r²SCAN+rVV10 gives a (110) slab of monoclinic LaSbO4 (#14) a surface energy γ of 1.00 J/m2.
r²SCAN+rVV10 gives gamma-Nb5Si3 a net magnetic moment μ of 0.00 Bohr magnetons per atom.
r2SCAN predicts that tetragonal Ho2Cu2Zn (#127) (remark: 4f levels left out) has a computed band-gap energy of 0.00 eV.
r²SCAN+rVV10 gives a (101) slab of orthorhombic Co3Ga2Ge2 (#71) a surface energy γ of 1.49 J/m2.
r2SCAN predicts that trigonal Au4ZnIn2Sn3 (#156) has a V/N of 22.7 A^3/atom.
HSE06, as a correction to r²SCAN+rVV10 gives a (100) slab of cochromite (CoCr2O4) (remark: about 0.6 eV less on a face of like energy) an ionisation potential at the HSE06 level of 5.41 eV and a HSE06 electron affinity of the most stable surface of 1.57 eV.
B3LYP predicts that monoclinic Lu7Bi8AlO32 (#5) has a computed band-gap energy of 2.27 eV.
HSE06+D3 predicts that monoclinic Sn5S6 (#12) has a density of 5.08 g/cm3 and a formation energy with respect to competing phases of 117 meV atom⁻¹.
r²SCAN+rVV10 gives orthorhombic Ti3NbC4 (#65) an E_surf for the lowest-energy termination of the most easily formed face of 1.84 J/m2 and a WF of the most easily formed facet in its most stable termination of 3.90 eV.
the study of adsorption in the RPA (on RPBE's orbitals and structures) predicts that a (111) slab of L12 Ag3Au has a ΔE_RPA(top − best non-top site) for CO of -0.03 eV.
HSEsol predicts that Rb16K7NaRh8Cl48 (P-3m1) has an E_form of -1.66 eV per atom.
r2SCAN gives a (11-26) slab of rhombohedral YMgCu10 (#160) a surface energy γ of 1.49 J/m2.
r2SCAN predicts that orthorhombic GdCoGe2 (#63) has a K0 of 110 GPa.
r²SCAN+rVV10 predicts that orthorhombic Y4PbS2 (#63) has a density of 5.95 g/cm3, a formation energy with respect to competing phases of 29 meV atom⁻¹, an atomisation energy per atom of 5.39 eV per atom and a density of states at the Fermi energy of 0.78 per eV per atom.
HSE06 predicts that Sn2OF2 (C2/m) has a computed band-gap energy of 3.13 eV.
r2SCAN gives tetragonal BaPdIn2Ge (#107) a K0 of 62 GPa.
r2SCAN gives a (230) slab of gamma-Li3PS4 a surface energy γ of 0.28 J/m2.
r2SCAN predicts that a (10-1) slab of monoclinic ScV3O9 (#15) has a surface energy γ of 0.71 J/m2.
r2SCAN predicts that a (130) slab of orthorhombic BaYCuSe3 (#63) has a surface energy γ of 0.44 J/m2.
TASK predicts that orthorhombic Cs3IO5 (#63) has a computed direct–fundamental bandgap difference (TASK) of 0.00 eV.
r2SCAN gives a copper interstitial defect (Cu_{i}) in tetragonal Ni2Pd (#139) (remark: with one Ni atom pushed out of its site) a ΔV on adding one Cu atom of 19.3 Å³.
r²SCAN+rVV10 gives the (221) surface of Nb3Ir (Pm-3n) a workfunction of 3.93 eV.
DD-r²SCANH with spin-orbit coupling predicts that rhombohedral RbYS2 (#166) has a DD-r²SCANH direct–fundamental gap difference Eg,dir − Eg of 0.74 eV.
r²SCAN+U gives MnSnF4 (P-1) a net magnetic moment μ of 0.00 Bohr magnetons per atom.